interface between Sc3Ca and a-Al2O3; DFT (r2SCAN) (remark: a learned potential made the glass); separated-electrode WF 2.90 eV; work of separation W_sep without relaxation 3.71 J/m²
Ru3Mn on amorphous Al2O3; DFT (r2SCAN) (remark: a learned potential made the glass); separated-electrode WF 4.49 eV; work of separation W_sep without relaxation 1.59 J/m²
interface between Zr3Hf and a-ZrO2; DFT (r2SCAN) (remark: a learned potential made the glass); separated-electrode WF 3.51 eV; work of separation W_sep without relaxation 4.22 J/m²
Sb3Al on amorphous Al2O3; DFT (r2SCAN) (remark: a learned potential made the glass); separated-electrode WF 4.35 eV; work of separation W_sep without relaxation 0.977 J/m²